Simulation summary

Compound & Symmetry & Case & Method & Remark & Substitution energy [eV] \\
\hline
layered lithium cobalt oxide & - & tin atom occupying a cobalt lattice site (Sn$_\text{Co}$), +2% (0001) epitaxial strain, dopant fraction 1/13 & r2SCAN meta-GGA & doubtful: it includes the strain energy of another functional's geometry & 0.44 \\
ordered Ge$_{0.25}$Si$_{0.75}$O$_2$ & Cmmm & Al substituting for Si (site 2 of 2), 1 of 6 replaced & rSCAN & doubtful: it includes the strain energy of another functional's geometry & 0.88 \\
MoSiC$_2$ & P6$_3$mc & Sb substituting for Si, 1 of 8 replaced & r2SCAN meta-GGA & - & 2.99 \\
BaCu$_2$As$_2$ & I4/mmm & Pd substituting for Cu, 1 of 10 replaced & r2SCAN meta-GGA & - & -0.49 \\